Ta3WS7Se in Cm, #8, neutral Ta vacancy defect (Vac_Ta) (site 3 of 3), 36-atom supercell by HISS -> density of states within about 0.4 eV of the Fermi level 0.417 states/eV per atom
Ti2RhNiSb2 in R3m, #160, neutral Ni vacancy defect (Vac_Ni), 24-atom supercell by TM -> density of states within about 0.4 eV of the Fermi level 0.518 states/eV per atom
TaVRuAl in F-43m, #216 by hybrid DFT (HSE06) -> calculated widest gap near the Fermi level 0.659 eV, calculated gap between filled and empty levels 0.659 eV, largest spin moment on one atom 2.441 μB
fluorite plutonium dioxide, substitutional F impurity at the O site (F_O), 1 in every 16 substituted by hybrid DFT (HSE06) (remark: doubtful: it includes the strain energy of another functional's geometry) -> substitution energy -4.8 eV